Computed values

## LiCuMn$_{2}$O$_{6}$ (Cm)
DFT-HSE06 results
maximum absolute local magnetic moment on Mn (atomic-sphere integration): 2.58 μB

## LiBa$_{2}$Ag$_{3}$Sb$_{4}$ (P$\bar{4}$m2)
r²SCAN+rVV10 results
ε″ (interband, 0.5 eV): 24
ε″ (interband, 0.75 eV): 14
ε″ (interband, 1 eV): 7.8
ε″ (interband, 1.25 eV): 5.0
ε″ (interband, 1.5 eV): 3.9
ε″ (interband, 2 eV): 7.4

## Ni$_{3}$Pt (Pmm2)
DFT-r2SCAN results
Ni–Ni nearest-neighbor distance: 2.51 Å
closest Ni–Pt contact distance: 2.55 Å

## LaIr$_{2}$B$_{2}$C (I4/mmm)
DFT-r2SCAN results
reflectivity for light of wavelength 450 nm: 48 %
reflectivity for light of wavelength 550 nm: 45 %
reflectivity for light of wavelength 633 nm: 46 %
reflectivity for light of wavelength 650 nm: 47 %

## K$_{3}$CrPu$_{3}$S$_{8}$ (R$\bar{3}$m)
r²SCAN+rVV10 results
chromium 3d density of states at the Fermi energy per eV per chromium atom: 0.011
plutonium 6d density of states at the Fermi energy per eV per plutonium atom: 0.031
plutonium 5f density of states at the Fermi energy per eV per plutonium atom: 2.43
sulfur 3p density of states at the Fermi energy per eV per sulfur atom: 0.025

## K$_{2}$S$_{5}$ (P2$_{1}$2$_{1}$2$_{1}$)
r²SCAN+rVV10 results
conduction-band effective mass along c: 1.0 m_e
electron effective mass along [100]: 2.0 m_e
m$_{e}$* along b: 2.7 m_e

## SrTcO4I (C2/m)
r²SCAN+rVV10 results
m$_{h}$* along c: 0.91 m_e
b-axis hole mass m$_{h}$,b: 26 m_e

## LaNiIrSnP (P4/nmm)
DFT-r2SCAN results
magnitude of e²qQ/h at the Ni site: 9.49 MHz
max. NQR freq. (Ni): 4.74 MHz
V$_{zz}$ at the Sn nucleus: -2.34 ×10²¹ V/m²
asymmetry parameter of the electric field gradient at Sn: 0.00
V$_{zz}$ at the P nucleus: -3.52 ×10²¹ V/m²
asymmetry parameter of the electric field gradient at P: 0.00

## C$_{22}$H$_{20}$Ag$_{2}$F$_{6}$N$_{4}$O$_{6}$S$_{2}$ (P$\bar{1}$)
r²SCAN+rVV10 results
average QTAIM atomic volume of Ag: 21.2 Å³
average QTAIM atomic volume of C: 8.9 Å³
average QTAIM atomic volume of O: 16.9 Å³
average QTAIM atomic volume of N: 14.7 Å³
average QTAIM atomic volume of H: 5.9 Å³
average QTAIM atomic volume of S: 4.9 Å³

## Ca2Cu4SnGe3 (P-4m2)
DFT-r2SCAN results
λ at the reflectance dip: 480 nm
dip reflectance: 33 %

## Cu$_{2}$BeGeTe$_{4}$ (I$\bar{4}$)
r²SCAN+rVV10 results
rigidity modulus: 31.3 GPa
Young's modulus of elasticity: 79.9 GPa
transverse contraction ratio: 0.28
mass per unit volume: 5.92 g/cm³
bulk modulus (K): 59.7 GPa
universal anisotropy index A^U: 0.61

## NiMnO$_{2}$F$_{2}$ (P2/c)
r²SCAN+U results
average QTAIM atomic volume of Ni: 8.6 Å³
average QTAIM atomic volume of Mn: 6.7 Å³
average QTAIM atomic volume of O: 11.4 Å³
average QTAIM atomic volume of F: 11.3 Å³

## La$_{3}$Au$_{8}$Al$_{3}$ (C2/m)
DFT-r2SCAN results
real part of the dielectric function at 633 nm: -4.6
imaginary relative permittivity (2nk) at 633 nm: 15

## AgCuPO4 (P21/c)
DFT-HSE06 results
maximum absolute local magnetic moment on Cu (atomic-sphere integration): 0.78 μB

## LiRh$_{3}$ (Imm2)
DFT-r2SCAN results
compression modulus: 200 GPa

## C$_{4}$H$_{4}$CdCl$_{2}$N$_{6}$ (C2/c)
r²SCAN+rVV10 results
closest C–H contact distance: 1.08 Å
closest C–N contact distance: 1.30 Å
closest Cd–N contact distance: 2.36 Å
closest Cd–Cl contact distance: 2.58 Å

## YNb$_{6}$Sn$_{6}$ (P6/mmm)
DFT-r2SCAN results
n(Sn 5p) per atom summed over filled states: 2.7
band center ε_5p − E$_{F}$ of occupied Sn states: -2.72 eV

## AuZrTe2 (Amm2)
r²SCAN+rVV10 results
λ at the reflectance dip: 580 nm
dip reflectance: 38 %

## Li$_{2}$In$_{2}$GeS$_{6}$ (Cc)
DFT-r2SCAN results
⟨q$_{Bader}$⟩(Li): 0.90 e
⟨q$_{Bader}$⟩(In): 1.36 e
⟨q$_{Bader}$⟩(Ge): 1.45 e
⟨q$_{Bader}$⟩(S): -1.00 e

## Au$_{2}$O(SeO$_{3}$)$_{2}$ (Pba2)
r²SCAN+rVV10 results
m$_{h}$* along a: 19 m_e
m$_{h}$* along c: 39 m_e

## Cs$_{4}$Ag$_{3}$CaF$_{12}$ (Im$\bar{3}$m)
DFT-r2SCAN results
closest Ag–F contact distance: 2.21 Å
closest Ca–F contact distance: 2.24 Å
closest Cs–F contact distance: 3.15 Å

## Y$_{2}$NbIr$_{4}$Si$_{3}$ (P$\bar{4}$m2)
DFT-r2SCAN results
DOS at E$_{F}$: 0.57 per eV per atom

## KMnGeF$_{5}$ (C2/c)
r²SCAN+U results
⟨q$_{Bader}$⟩(K): 0.90 e
⟨q$_{Bader}$⟩(Mn): 1.65 e
⟨q$_{Bader}$⟩(Ge): 1.53 e
⟨q$_{Bader}$⟩(F): -0.82 e

## Cs$_{2}$WCl$_{4}$F$_{2}$ (C2/m)
r²SCAN+U+rVV10 results
magnitude of the W spin magnetic moment with spin-orbit coupling: 0.85 μB